HCOOH* dissociation to HCOO* and H* on the Ru(0001) surface with 1.9 preadsorbed EtCp ligands per nm², cell cross-section 1.59 nm^2
functional: optB88-vdW//rev-vdW-DF2
remark: the same calculation in rev-vdW-DF2 missed its lab check on clean surfaces' barriers; the clean surface's cell may differ in width
ΔETS relative to the clean surface (gas-phase reference for both): -0.15 eV

the reaction MoH2Cp2* → MoHCp2* + H* on Mo(110) precovered with 4.6 NH per nm², 1.75 nm² cell
functional: r²SCAN+rVV10//rev-vdW-DF2
remark: the same calculation in rev-vdW-DF2 missed its lab check on clean surfaces' barriers; the clean surface's value is doubtful
ΔETS relative to the clean surface (gas-phase reference for both): 0.62 eV